| Crystal | Space group | System | Method | Remark | Result |
|---|---|---|---|---|---|
| barium fluoride (BaF2) | Fm-3m, no. 225 | fluorite structure, uniaxial tension along [100], all other stress components relaxed | HSE06 on r²SCAN geometries | past the first instability in r2SCAN; on a coarse k-mesh that may miss the band edges | band gap (at r2SCAN's highest stress) 4.07 eV |
| amorphous WO3 | - | one He atom, at one cell's bottleneck, centred 3.65 Å from the nearest atom of the undisturbed glass, closest contact He to O 3.64 Å | rev-vdW-DF2 on r²SCAN+rVV10 geometries | not checked against measurements; a learned potential made the glass; its cells are open ones, with large voids; counted from a lower form of the glass; the top is approximate, as no saddle converged | barrier to diffusion (highest point of the easiest path through the glass, relative to the lowest site) 0.00 eV |
| a free-standing (101) film of 5 cation layers cut from tetragonal (P42/nmc) HfO2 | - | indexed on a 3.6 × 3.6 × 5.2 Å cell, with 4 H2O taken up on each face per 45 Å² cell | LDA on r²SCAN+rVV10 geometries | the same calculation in r2SCAN+rVV10 missed its lab check; the bare film is only metastable; it may have no barrier to the lower form; only metastable | energy change from the bare film (per H2O taken up, negative if favorable) -1.571 eV |
| amorphous oxide of Ga and Zn in the atomic ratio 5:1 | - | O atom (neighbours Ga at 1.80 Å (which has 4 O), Ga at 1.83 Å (4 O); 2.47 Å from the defect) at interstitial H (charge -1; as H on metal; nearest metals Ga at 1.6 Å, Ga at 1.6 Å, Ga at 2.9 Å, Ga at 3.0 Å and Ga at 3.3 Å) | HSE06 ΔSCF on r²SCAN geometries | not checked against measurements; a learned potential made the glass; usually not the lowest form at this charge; without the cell's charged background, about 0.2 eV higher per unit of positive charge | core-level O 1s binding-energy shift (relative to its element's mean in the defect-free film) -1.45 eV |
| TiN(111):O (full layer at next-N sites) with H on 1 in 3 O | - | band of the symmetric Mo-O stretch of O bonded to Mo (one mode per cell) at the reacting site after the step O-H* + MoO2Cl2 → O-MoO2Cl* + HCl, cell area 0.9 nm² | r²SCAN+rVV10 | such values missed their lab check in r2SCAN+rVV10; an idealized termination; the product may have lower forms | harmonic wavenumber 967 cm-1; harmonic wavenumber with D in place of H 962 cm-1 |
| amorphous oxide of In and Ga in the atomic ratio 1:2 | - | Ga atom (bonded to 4 O; 3.92 Å from the defect) at an O vacancy holding one H (charge +1; as H on metal; the missing O was bonded to 1 In and 2 Ga; nearest metals Ga at 1.7 Å, In at 2.2 Å, Ga at 2.4 Å, In at 3.2 Å and Ga at 3.6 Å) | LAK on r²SCAN geometries | such values missed their lab check; a learned potential made the glass | quadrupole coupling C_Q of ⁷¹Ga 18.5 MHz |
| splitting of surface-bound HF into adsorbed fluorine and hydrogen atoms on Co/Si-terminated CoSi2(110) | - | - | harmonic transition-state theory on rev-vdW-DF2 | this method missed its lab check on barriers | log10 of the forward rate constant in s⁻¹ (200 °C) 8.8; log10 of the forward rate constant in s⁻¹ (300 °C) 9.2; log10 of the forward rate constant in s⁻¹ (400 °C) 9.5; log10 of the backward rate constant in s⁻¹ (300 °C, per site at unit coverages) -0.3; log10 of the reaction probability per collision from the gas (300 °C) -2.8 |
| HfZrO4 | Pc | Fe on Hf's site, polar orthorhombic phase, Hf and Zr in alternate (001) planes, charge +1, spin 5/2, about C1 symmetry, nucleus: Zr with 7 O at 2.03 to 2.25 Å, 3.31 Å from the atom with the most spin | DFT-HSE06 | hardly checked against measurements for such a metal; a lower, rearranged state exists; the isotropic part is numerically unsure by about 3 MHz; the isotropic part lacks core polarization | principal ⁹¹Zr hyperfine value (smallest in size) -1.72 MHz; principal ⁹¹Zr hyperfine value (middle in size) -1.75 MHz; principal ⁹¹Zr hyperfine value (largest in size) -2.77 MHz |
| Si | P63/mmc, no. 194 | hexagonal-diamond structure, in tension along [0001], other stresses relaxed | DFT-r2SCAN | - | transverse strain (along [2-1-10], at 15% tensile strain) -1.2 %; transverse strain (along [2-1-10], at 17.5% tensile strain) -1.4 %; transverse strain (along [2-1-10], at 20% tensile strain) -1.5 %; transverse strain (along [2-1-10], at 22.5% tensile strain) -1.5 % |
| amorphous In-Ga-Zn oxide (In:Ga:Zn = 2:3:1) | - | O atom (bonded to 1 In and 2 Ga at 1.82 to 2.38 Å), defect-free, quenched sample 4 | LAK on r²SCAN geometries | such values missed their lab check; a learned potential made the glass | quadrupole coupling C_Q of ¹⁷O 5.02 MHz |
| Pca2₁ HfO2 with 12.5% Ti on the cation sites | - | (001) layer under equibiaxial strain of -2%, one Hf28Ti4O64 special quasi-random cell, domain-wall-free polarization reversal through the tetragonal phase | DFT (LDA) | the same calculation in r2SCAN+rVV10 missed its lab check; the tetragonal structure is distorted; real films switch at far lower fields | intrinsic coercive field from the path's steepest slope (forward) 19.5 MV/cm; intrinsic coercive field from the path's steepest slope (backward) 26.7 MV/cm |
| layered hexagonal (held flat) BeO with Mg on 50% of the cation sites | - | stress-free, one quasi-random Be24Mg24O48 cell | DFT-PBEsol | not checked against measurements | lattice constant a 3.112 Å; lattice constant c 4.408 Å |
| diamond (C) | - | diffusion of the N_{C}-v_{C} complex, path: the lowest for long-range travel, charge -1 | DFT-r2SCAN | a change of spin could lower the barrier; a rival form or path lies close; this method missed its lab check | migration barrier at a hydrostatic volume change of -1.5% 6.679 eV; migration barrier at a hydrostatic volume change of +1.5% 6.637 eV; migration barrier at -2% biaxial strain in the (001) plane in the most favourable orientation 6.537 eV; migration barrier at +2% biaxial strain in the (001) plane in the most favourable orientation 6.280 eV; migration barrier at -1% strain under uniaxial stress along [110] in the most favourable orientation 6.538 eV; migration barrier at +1% strain under uniaxial stress along [110] in the most favourable orientation 6.349 eV |
| amorphous oxide of In and Zn in the atomic ratio 1:3 | - | Zn atom (bonded to 4 O; 3.22 Å from the defect) at an O vacancy (charge +2; the missing O was bonded to 2 In and 2 Zn; nearest metals Zn at 2.1 Å, Zn at 2.5 Å, In at 2.5 Å, Zn at 2.9 Å and In at 2.9 Å) | LAK on r²SCAN geometries | such values missed their lab check; a learned potential made the glass; includes a lasting rearrangement of the glass | quadrupole coupling C_Q of ⁶⁷Zn -15.9 MHz |
| adsorbate-free β-Si3N4(0001) | - | C atom (bonded to N and 3 C; C-N 1.51 Å, C-C 1.52 to 1.53 Å) of intact adsorbed SiH2(NHtBu)2, coverage 0.67 × 10¹⁴ cm⁻² | HSE06 ΔSCF on r²SCAN+rVV10 geometries | not checked against measurements; the surface is metastable, as it has a lower form; partly dissociated, with a bond stretched by over 18%; at best metastable, as a reacted form is lower | core-level C 1s binding-energy shift (relative to C bonded to N and 3 C in gaseous SiH2(NHtBu)2) 0.20 eV |
| amorphous In-Ga-Zn oxide (In:Ga:Zn = 4:1:1) | - | In atom (bonded to 5 O at 2.00 to 2.25 Å), defect-free, quenched sample 5 | r²SCAN with semicore states | such values missed their lab check, which had only other elements; a learned potential made the glass; the sign means little, as η is near 1 | quadrupole coupling C_Q of ¹¹⁵In -312 MHz |
| Mo2C | Pbcn | Ca migration by the vacancy mechanism, on Mo's site, paired with a vacancy of Mo, axes a < c < b | DFT-r2SCAN | - | Bader charge of Ca (at the transition state) 1.23 e; magnetic moment of Ca (at the transition state) 0 μB; relaxation volume (at the transition state) 4.7 Å³; shortest Ca-C distance (at the transition state) 2.28 Å; shortest Ca-Mo distance (at the transition state) 2.96 Å |
| adlayer of acac on Al-terminated NiAl(100) | - | 1.0 nm² cell, acac: acetylacetonate | rev-vdW-DF2 | not checked against measurements | mean formation energy per adsorbate (1.0 per nm², against CH4(g), H2O(g) and H2(g)) 1.75 eV; mean formation energy per adsorbate (2.0 per nm², against CH4(g), H2O(g) and H2(g)) 1.83 eV; mean formation energy per adsorbate (3.0 per nm², against CH4(g), H2O(g) and H2(g)) 2.01 eV; mean formation energy per adsorbate (4.0 per nm², against CH4(g), H2O(g) and H2(g)) 2.81 eV |
| beta-Ga2O3 | C2/m, no. 12 | pair made of a calcium-for-gallium substitution and a lithium-for-gallium substitution, charge 0, spin 1/2, on the Ga site with 4 O at a mean 1.84 Å and the Ga site with 6 O at a mean 2.00 Å, about C1 symmetry, nucleus: Ga with 6 O at 1.92 to 2.18 Å, 2.18 Å from the atom with the most spin | DFT-HSE06 | the isotropic part lacks core polarization | isotropic ⁶⁹Ga hyperfine coupling a -15.9 MHz; axial ⁶⁹Ga hyperfine coupling b (A∥ = a + 2b) 0.95 MHz |
| AuAl2 | Fm-3m | dissolved Be, rich limits set by the pure elements or spontaneous vacancies, ignoring other compounds | DFT-r2SCAN | this method missed its lab check | equilibrium activation energy of diffusion by Al vacancies, from its most stable site (Au-rich) 2.28 eV; equilibrium activation energy of diffusion by Al vacancies, from its most stable site (Al-rich) 3.76 eV |
| (101)-oriented alpha-cristobalite SiO2 with 4.9 Q3 Si-OH surface sites per nm² | - | band of the Si-O stretch of OH bonded to Si (mixed with the motion of the slab's own bonds; the lower in wavenumber of 2 such; one mode per cell) at the reacting site after the step O-SiMe3* + AlMe2(OiPr) → O-AlMe(OiPr)* + SiMe4 (earlier: SiMe3(NMe2) binds at O-H and loses NMe2 as HNMe2), cell area 1.6 nm² | DFT-PBEsol | not checked against measurements; the product may have lower forms | infrared intensity (per cell, field normal to the surface) 48 km/mol |
| bare Ge(100) p(2×2) surface with tilted dimers | - | O atom (bonded to C and Si, and to Ge of the surface) of intact adsorbed SiMe3(OMe), coverage 0.78 × 10¹⁴ cm⁻² | HSE06 ΔSCF on r²SCAN+rVV10 geometries | not checked against measurements | core-level O 1s binding-energy shift (relative to O bonded to C and Si in gaseous SiMe3(OMe)) 0.33 eV |
| Si at the Σ5 (001) twist grain boundary in fcc Cu | - | substituting for Cu, 3.13 solute atoms per nm² | r²SCAN + Landauer transport | this method missed its lab check on pure metals' clean boundaries; the solute changed the boundary's structure; may not be converged | specific resistance added to the clean boundary's 0.144 fΩ m²; specific resistance 0.302 fΩ m²; mean electron reflection probability 25.0 %; Landauer conductance per area 0.8294 ×10¹⁵ S/m² |
| vanadium aluminum carbide (V2AlC) | P63/mmc, no. 194 | rhodium diffusion via vacancies, substituting for Al, as a complex with a vacant Al site | RPBE on r²SCAN geometries | the same calculation in r2SCAN missed its lab check; diffusion in real samples may be far faster | activation energy of diffusion with equilibrium vacancies (against bulk Al) 3.65 eV |